First-principles data

With hybrid DFT (HSE06), we obtain for Nb on Al's site in InAl7N8 in Cm (an ordered alloy, on the 4b site with 4 N neighbours at a mean 1.90 Å) a d_min(Nb–N), q = +2 of 1.92 angstrom, a distance of the Nb atom from the lattice site, charge +2 of 0.05 angstrom, a d_min(Nb–N), q = +1 of 1.97 angstrom, a distance of the Nb atom from the lattice site, charge +1 of 0.13 angstrom, a d_min(Nb–N), q = 0 of 2.07 angstrom and a distance of the Nb atom from the lattice site, charge 0 of 0.25 angstrom.